HfTaRh2 (P-1) was studied in PET-OMat-S (machine-learned potential) (remark: doubtful: the cell and its end members may not have kept one structure), where its alloy formation enthalpy from the P21/m parent compounds TaRh and HfRh equals 21.35 meV per atom.